First-principles data

With HSE06, we obtain for CoBrF in #12 a calculated smallest direct gap of 3.63 eV. With HSE06, we obtain for GdIrH6 in R-3m a calculated bandgap energy of 2.98 eV. Calculations on VMoGaC in #187 with r2SCAN yield an unscreened Drude plasma energy of 3.95 eV, a lowest of the three principal unscreened plasma energies of 1.54 eV, a ħω of the lowest plasmon of 19.91 eV, a solar energy absorption of an opaque layer of 46 %, a luminous transmittance T_lum for a 10 nm thin film of 23 % and a hyperbolic bandwidth of 0.01 eV. With r2SCAN, we obtain for Ba2Pd6AuSb in #12 a Ba 5d projected DOS at the Fermi level (states/eV per Ba atom) of 0.16, a Pd 4d projected DOS at the Fermi level (states/eV per Pd atom) of 0.22, an Au 5d projected DOS at the Fermi level (states/eV per Au atom) of 0.079, a Sb 5s projected DOS at the Fermi level (states/eV per Sb atom) of 0.043 and a Sb 5p projected DOS at the Fermi level (states/eV per Sb atom) of 0.62.